Crystal & System & Theory & Remark & Stable charge with the Fermi level at the VBM of In0.5Ga0.5As [e] & Stable charge with the Fermi level at the CBM of In0.5Ga0.5As [e] \\
\hline
As on Ga's site near the interface of Al2O3 on cation-terminated In0.5Ga0.5As(001) & 9.3 Å into the In0.5Ga0.5As from interface 2, the lower cation-terminated (001) face of In0.5Ga0.5As against Al2O3 & HISS & one site in one model; shallow levels aren't counted & 2 & 0.00 \\